[HSE06-D3(BJ)//r2SCAN+rVV10] clean Si0.5Ge0.5(001)-(2×1) with a_in-plane = a_Si (ε = −2.0%), reaction AsH3(g) → AsH2* + H* (dissociative adsorption) at the two atoms of one dimer (bare Si and bare Si), surface supercell of 2.36 nm² (remark: r2SCAN+rVV10 missed its lab check on barriers; one random arrangement of the alloy): barrier height referenced to the adsorbed state = 0.82 eV, E_TS relative to separated reactants = -0.45 eV, activation energy for the back reaction = 2.05 eV
[rev-vdW-DF2//r2SCAN+rVV10] amorphous SiO2 with 4.1 F per nm², etch step (*O)2SiF2 + CF2(g) → (*O)SiF2-CF2-*O (CF2 inserting into the Si-O back bond), at a site with one Si that starts bonded to F at 1.56, F at 1.58, O at 1.60 and O at 1.61 Å, whose 1.61 Å bond breaks, 1.45 nm² cell (remark: r2SCAN+rVV10 missed its lab check on barriers; one patch of a glass that a learned potential made; one site of one small amorphous model; the surface is metastable, as it has a lower form): E_act (adsorbed reactants → TS) = 0.48 eV, TS energy relative to isolated reactants = 0.25 eV, energy barrier for the reverse reaction = 0.96 eV, overall energy barrier (largest rise from any state to a later one) = 0.48 eV
[r2SCAN+rVV10] Si(100)-(2×1), with one F on each dimer atom, etch step (*Si)2CF2 + HF(g) → (*Si)CHF2 + *SiF (HF breaking the C-Si back bond; once the site has reacted with 1 F2; C in place of the reacting Si atom), 1.18 nm² cell (remark: this method missed its lab check on barriers): E_act (adsorbed reactants → TS) = 2.08 eV, TS energy relative to isolated reactants = 1.73 eV, energy barrier for the reverse reaction = 2.98 eV, overall energy barrier (largest rise from any state to a later one) = 2.08 eV
[r2SCAN+rVV10] a-Al2O3 substrate with 7.2 OH per nm² after the Ru(PhEt)(Et-chd) precursor has reacted with a surface O-H group to give bound O-Ru(PhEt)(Et-chd·H), reaction Ru(PhEt)(Et-chd·H)* + H2 → RuH(PhEt)(Et-chd·H)* + H* (with that H on an atom that held the fragment), supercell area of 1.11 nm² (remark: not checked against measurements; a lower path may exist; one patch of a glass that a learned potential made; the adsorbed and transition states count from slightly different forms of the surface; the reference surface relaxed to a lower form; the slab has a lower form; the surface rearranged as it relaxed): surface reaction barrier starting from the adsorbed state = 0.87 eV
[r2SCAN+rVV10] H-containing amorphous SiBCN (8 at.% H, simulated as Si28B24N54C8H10), reaction Si-C + HF → Si-F + H-C of one molecule with one Si-C bond, bond with the minimum transition-state energy among those sampled (remark: barely checked against measurements; the glass is a bond-switching model; this glass's gap and easiest reactions may be those of defects; probably about 0.2 eV too low, to judge by coupled cluster on molecules; the molecule may have easier ways to react; the attacked bond doesn't fully break): E_act with respect to the molecule's most favorable state next to the bond = 0.19 eV
[HSE06-D3(BJ)//r2SCAN+rVV10] 4H-SiC(000-1) covered by adsorbed hydrogen, reaction SiH3(g) + H* → SiH4(g) (abstraction by a radical) at a surface C atom, simulation cell of area 0.98 nm² (remark: r2SCAN+rVV10 missed its lab check on barriers): E_act (adsorbed reactants → TS) = 0.57 eV, TS energy relative to isolated reactants = 0.31 eV, E_a,rev (from adsorbed products) = 0.07 eV, overall energy barrier including desorption (largest rise from any state to a subsequent one) = 0.74 eV
[PBE0-D3(BJ) on r2SCAN+rVV10 geometries] a-SiO_x with x = 1.5 (simulation cell: Si44O66), reaction Si-O + HF → Si-F + H-O of one molecule with one Si-O bond, bond with the minimum transition-state energy among those sampled (remark: barely checked against measurements; the glass is a bond-switching model; probably about 0.2 eV too low, to judge by coupled cluster on molecules): E_act with respect to the molecule's most favorable state next to the bond = 0.78 eV
[rev-vdW-DF2//r2SCAN+rVV10] pristine TiN(100), reaction SiMe3(OMe) → C4H11OSi* + H* (by C-H scission, with the H going to the surface's N; SiMe3(OMe) = methoxytrimethylsilane), supercell area of 1.16 nm² (remark: r2SCAN+rVV10 missed its lab check on barriers): surface reaction barrier starting from the adsorbed state = 1.03 eV, E_TS relative to the separated reactants = 0.19 eV